Calculations on the titanium-calcium pair (Ti_Zr–Ca_Zr) in monoclinic zirconia (charge -1, spin 1/2, about C1 symmetry, nucleus: Zr with 7 O at 2.05 to 2.22 Å, 2.2 Å from the atom with the most spin) with PBEsol on HSE06 geometries (remark: this charge is never the stable one; the isotropic part lacks core polarization) yield a b(⁹¹Zr) (axial hf coupling, A∥ = a + 2b) of 0.26 MHz. Calculations on the hydrogen-yttrium pair (H_i–Y_Zr) in HZO (HfZrO4) (Pc) (polar orthorhombic phase, Hf and Zr in alternate (001) planes, charge +1, spin 1/2, about C1 symmetry, nucleus: Zr with 7 O at 2.07 to 2.20 Å and 1 H at 2.43 Å, 3.2 Å from the atom with the most spin) with PBEsol on HSE06 geometries (remark: a lower, rearranged state exists; the isotropic part lacks core polarization) yield a b(⁹¹Zr) (axial hf coupling, A∥ = a + 2b) of -0.27 MHz.